First-principles data

We ran one-shot HSE06 on r2SCAN+rVV10 orbitals and geometries on an unsupported 8-cation-layer HfO2 (110) slab cleaved from the monoclinic P21/c phase (NH groups replacing surface oxygen one for one, 3 per 38 Å² on each face) (remark: not checked against measurements; sensitive to the arrangement of H; the k-mesh can miss a band edge) and found that its E_vac − E_CBM(bulk) averaged over both faces is 0.37 eV.
We ran r2SCAN+rVV10 on a free-standing (111) film of 5 cation layers cut from polar orthorhombic (Pca21) Hf0.5Zr0.5O2 (polar axis c, Hf and Zr in alternate planes, with 1 × (OH⁻ added on the positive face and H⁺ added on the negative face) per 45 Å² cell) (remark: not checked against measurements; sensitive to the arrangement of H; the k-mesh can miss a band edge) and found that its electron affinity of the P+ face measured from the bulk E_C is 2.42 eV and its EA (bulk band edge, negative polar face) is 1.87 eV.
When an unsupported 6-cation-layer ZrO2 (100) slab cleaved from the antipolar Pbca phase (bare surfaces, 2 × 1 lateral supercell, indices for lattice parameters 10.1, 5.3 and 5.1 Å) is calculated with r2SCAN+rVV10 (remark: not checked against measurements; the k-mesh can miss a band edge), the E_vac − E_CBM(bulk) averaged over both faces is 3.87 eV.